{"compound": "an In vacancy near the interface of HfO2 on In-terminated InAs(001)", "system": "1.0 Å into the InAs from interface 2, the lower cation-terminated (001) face of InAs against HfO2, at a site bonded to 2 As + 2 O", "method": "TASK", "remark": "one site in one model; one charge is only metastable; the defect moves or rebonds away from this site; the same calculation in HSE06 missed its lab check", "thermodynamic charge-state transition energy (+2/+1) from the valence band top of InAs [eV]": -0.17, "thermodynamic charge-state transition energy (+1/0) from the valence band top of InAs [eV]": 0.71, "thermodynamic charge-state transition energy (+1/-1) from the valence band top of InAs [eV]": 0.67, "thermodynamic charge-state transition energy (0/-1) from the valence band top of InAs [eV]": 0.64}